Calculated properties

Task: estimate the GFN1-xTB (tight binding) result for beta-copper(I) chloride ([11-20] axis strained uniaxially by -2%).
Answer: energy difference ΔE with respect to the unstrained lattice 0.921 meV atom⁻¹ and applied uniaxial stress (σ > 0 for tension) -0.693 GPa

Q: What does DFT-PBE give for Cd₅PbSe₆ in P3m1 (+2.4% biaxial strain in (0001), no Poisson relaxation) (remark: doubtful)?
A: The energy difference ΔE with respect to the unstrained lattice is 8.909 meV atom⁻¹.

Q: What does PBE+D3(BJ) give for Pt4SSe4Te3 in P3m1 (+0.75% biaxial strain in the (0001) plane)?
A: The energy difference ΔE with respect to the unstrained lattice is 1.315 meV atom⁻¹ and the average in-plane stress (tensile positive) is 1.334 GPa.

Task: estimate the DFT-PBE result for 2H-copper gallium oxide ((0001) biaxial strain, ε = -1.5%).
Answer: energy difference ΔE with respect to the unstrained lattice 4.675 meV atom⁻¹ and average in-plane stress (tensile positive) -4.187 GPa

Q: What does DFT-PBEsol give for rhombohedral AgBiSe2 in R-3m (+1.2% biaxial strain in the (11-20) plane)?
A: The energy difference ΔE with respect to the unstrained lattice is 1.997 meV atom⁻¹ and the average in-plane stress (tensile positive) is 1.076 GPa.

Task: estimate the SevenNet-l3i5 (machine-learned potential) result for MnNiP in P-62m ((0001) biaxial strain, ε = +3%).
Answer: energy difference ΔE with respect to the unstrained lattice 13.30 meV atom⁻¹ and average in-plane stress (tensile positive) 5.327 GPa

Q: What does DFT-PBE give for Al2AsSb in P-4m2 (-2% uniaxial strain along [110])?
A: The energy difference ΔE with respect to the unstrained lattice is 2.120 meV atom⁻¹ and the applied uniaxial stress (σ > 0 for tension) is -1.236 GPa.

Task: estimate the Stillinger-Weber (force field) result for Zn4Te3S in Cm (+3% uniaxial strain along [010], other dimensions held).
Answer: energy difference ΔE with respect to the unstrained lattice 7.722 meV atom⁻¹ and applied uniaxial stress (σ > 0 for tension) 2.987 GPa

Task: estimate the MACE-MPA-0 (machine-learned potential) result for CuPt-ordered AsGa₂P ((0001) biaxial strain, ε = +1%).
Answer: energy difference ΔE with respect to the unstrained lattice 2.148 meV atom⁻¹ and average in-plane stress (tensile positive) 1.528 GPa

Task: estimate the PW91 result for HfZr3O8 in P-4m2 (+1.5% biaxial strain in the (001) plane).
Answer: energy difference ΔE with respect to the unstrained lattice 8.051 meV atom⁻¹ and average in-plane stress (tensile positive) 7.729 GPa

Q: What does PET-MAD-S 1.6 (machine-learned potential) give for GeO₈Si₃ in C2 (-1.5% strain along the [010] axis, no transverse cell relaxation)?
A: The energy difference ΔE with respect to the unstrained lattice is 0.502 meV atom⁻¹ and the applied uniaxial stress (σ > 0 for tension) is -0.738 GPa.

Q: What does DFT-PBEsol give for Pb3SnS4 in P4/mmm (+0.8% biaxial strain in the (110) plane)?
A: The energy difference ΔE with respect to the unstrained lattice is 1.580 meV atom⁻¹ and the average in-plane stress (tensile positive) is 1.226 GPa.

Task: estimate the DFT-PBEsol result for As₃In₄P in P-43m ([001] axis strained uniaxially by +2.25%).
Answer: energy difference ΔE with respect to the unstrained lattice 2.003 meV atom⁻¹ and applied uniaxial stress (σ > 0 for tension) 1.129 GPa

Q: What does PBE+D3(BJ) give for aluminum chloride in C2/m ([010] axis strained uniaxially by +0.5%)?
A: The energy difference ΔE with respect to the unstrained lattice is 0.095 meV atom⁻¹ and the applied uniaxial stress (σ > 0 for tension) is 0.332 GPa.

Task: estimate the DFT-PBE result for Ge₂Si₃ in R3m ((0001) biaxial strain, ε = -1.2%).
Answer: energy difference ΔE with respect to the unstrained lattice 3.706 meV atom⁻¹ and average in-plane stress (tensile positive) -2.360 GPa

Task: estimate the PET-MAD-S 1.6 (machine-learned potential) result for zinc-blende InSb in F-43m (-0.5% uniaxial strain along [111]).
Answer: energy difference ΔE with respect to the unstrained lattice 0.135 meV atom⁻¹ and applied uniaxial stress (σ > 0 for tension) -0.303 GPa